Task: estimate the r²SCAN result for a Nb₂Ni(110) slab in P4₂/mnm.
Answer: E_surf 2.5 J/m^2